Calculated properties

1. Bi<sub>2</sub>SOTe (space group I-4m2, tetragonal): r²SCAN cell volume per atom 24 A^3/atom
2. Sc5HfN4 (space group C2/m), (100) surface, 13.4 Å film: MACE-MPA-0 (machine-learned potential) γ<sub>surf</sub> 1.1 J m-2
3. LaAgIn<sub>5</sub> (space group P4/mmm, tetragonal): PBEsol electronic DOS in a window of about ±0.4 eV centered on the Fermi energy 0.448 states/eV per atom
4. Zr<sub>3</sub>PdZn<sub>2</sub> (space group P4/mmm, tetragonal): PET-OMat-S (machine-learned potential) elastic tensor component C<sub>44</sub> 49.21 GPa, isotropic Poisson ratio (VRH) 0.368
5. Sc<sub>3</sub>FeC<sub>3</sub> (space group Cmcm, orthorhombic), neutral Sc vacancy (site 2 of 2), 28-atom cell: HISS electronic DOS in a window of about ±0.4 eV centered on the Fermi energy 0.168 states/eV per atom, spin polarisation near the Fermi level 73.06 %, total spin magnetic moment of the cell 8.989 μB, maximum atom-resolved spin moment 1.870 μB
6. B8 AlP: LDA electronic DOS in a window of about ±0.4 eV centered on the Fermi energy 0.191 states/eV per atom
7. Ti<sub>8</sub>ZnSb<sub>2</sub> (space group C2/m, monoclinic), (1 0 0) surface, 13.5 Å film: HSE06 WF 4.1 eV
8. U2Ni2In (space group P4/mbm), (100) surface, 11.2 Å film: LDA (remark: doubtful) electronic DOS in a window of about ±0.2 eV centered on the Fermi energy 2.289 states/eV per atom, spin polarisation near the Fermi level 32.31 %, maximum atom-resolved spin moment 1.883 μB
9. Ca3Ga2Ge4 (space group C2/m), (010) surface, 8.2 Å film: optPBE-vdW (remark: doubtful: the cells may differ in a second way, such as a distortion that only some of them made, so their differences needn't come from the stated change) WF 3.7 eV
10. Zr2BrCl5 (space group Amm2), S substituting for Cl (site 1 of 3), 1 in 20: rev-vdW-DF2 electronic DOS in a window of about ±0.4 eV centered on the Fermi energy 0.309 states/eV per atom
11. ordered Cd<sub>0.5</sub>Zn<sub>0.5</sub>S (space group Cm, monoclinic), (0 1 0) surface, 5.9 Å film: PBEsol+D3 E<sub>vac</sub> − E<sub>CBM</sub> 3.7 eV
12. NbIr<sub>2</sub> (space group P-1, triclinic): r²SCAN calculated band-gap energy 0.0 eV
13. SrCuCrAs2 (space group I-4m2), (100) surface, 8.0 Å film: PBEsol electronic DOS in a window of about ±0.2 eV centered on the Fermi energy 0.410 states/eV per atom, spin polarisation near the Fermi level 96.80 %, maximum atom-resolved spin moment 3.066 μB
14. Y<sub>5</sub>Ru<sub>2</sub>O<sub>12</sub> (space group C2/m, monoclinic), Fe incorporated on the Ru sublattice, 1 in 4: HSE06 (remark: doubtful: two programs disagree under PBEsol) total spin magnetic moment of the cell 12 μB, maximum atom-resolved spin moment 3.408 μB
15. LiTl2TiCl6 (space group R-3), (10-10) surface, 8.0 Å film: LDA (remark: doubtful: it includes the strain energy of another functional's geometry) γ<sub>surf</sub> 0.5 J m-2
16. HfZr<sub>2</sub>Cu (space group P4/mmm, tetragonal), (1 1 0) surface, 4.4 Å film: r²SCAN mean nearest-neighbor separation 2.674 Å, extent of the slab's atomic coordinates along the surface normal 2.172 Å, minimum interatomic distance 2.595 Å